At the r2SCAN level, CsCu₅Se₃ (space group Pmma, orthorhombic) shows an electrons per atom (filled shells, Cs 5p) of 6.0, a band centre from the valence band top (filled shells, Cs 5p) of -9.59 eV, an electrons per atom (filled shells, Cu 3d) of 9.8, a band centre from the valence band top (filled shells, Cu 3d) of -2.79 eV, an electrons per atom (filled shells, Se 4p) of 4.9 and a band centre from the valence band top (filled shells, Se 4p) of -3.91 eV.
At the r2SCAN level, GeNb₂ (space group Pnma, orthorhombic) shows a unscreened plasma energy of free electrons of 3.29 eV, a least unscreened plasma energy over polarisations of 2.80 eV, a lowest plasmon of 20.02 eV, a sunlight absorbed by an opaque piece of 42 %, a daylight through a 10 nm film of 20 % and a width of hyperbolic range of 0.00 eV.
According to r2SCAN, Na₁₅Sn₄ (space group I-43d, cubic) has an interband ε2 (3 eV) of 9.4 and an interband ε2 (5 eV) of 2.0.
At the r2SCAN level, MnNi₆Zn₂ (space group Fmmm, orthorhombic) shows a quadrupole coupling size (Zn) of 3.75 MHz and a highest NQR line (Zn) of 1.13 MHz.
At the r2SCAN+rVV10 level, Cs₆FH₅ (space group C2/m, monoclinic) shows a mean Bader basin volume (Cs) of 40.9 Å³, a mean Bader basin volume (H) of 19.2 Å³ and a mean Bader basin volume (F) of 18.4 Å³.
According to r2SCAN shifted to the HSE06 gap, copper silver sulfide (space group Fddd, orthorhombic) has a refractive index at 589 nm (along a) of 3.08, a refractive index at 589 nm (along b) of 3.44 and a refractive index at 589 nm (along c) of 3.24.
According to HSE06, CaMoO₃ (space group P-1, triclinic) has a sizes of the largest moments within atomic spheres (Mo) of 1.50 μB.
At the r2SCAN level, Y2Zn5Ge (space group Cmcm) shows a nearest neighbours (Zn–Ge) of 2.46 Å, a nearest neighbours (Zn–Zn) of 2.47 Å and a nearest neighbours (Y–Zn) of 3.01 Å.
According to r2SCAN, Al₄Au₃Y₂Zn (space group P-4m2, tetragonal) has a bulk modulus of 107 GPa.
According to r2SCAN, Ba₂PdPt₃ (space group R-3m, rhombohedral) has a wavelength (dip in reflectance) of 420 nm and a reflectance (dip in reflectance) of 36 %.
According to HSE06, KNb2PS10 (space group Pca21) has a computed band gap of 2.39 eV.
At the r2SCAN level, Ba₃CrS₅ (space group P6₃/mcm, hexagonal) (remark: metallic, and in good metals electrons carry most of the heat) shows a bulk over shear modulus of 1.82, a longitudinal sound speed of 4.15 km/s, a transverse sound speed of 2.34 km/s, a mean sound speed of 2.60 km/s, a Debye temperature of 265 K and a minimum lattice thermal conductivity of 0.57 W/(m K).